DFT results

Q: What does DFT (r2SCAN) give for La₅Ir₃ [I4̄, tetragonal]?
A: The ρλ is 77.9 10⁻¹⁶ Ω m², the product of bulk resistivity and mean free path along the most favourable axis is 71.5 10⁻¹⁶ Ω m², the resistivity scaling figure of merit ρ_0 × λ (worst axis) is 94.6 10⁻¹⁶ Ω m² and the current spin polarisation (positive for majority spin) is 0.00 %.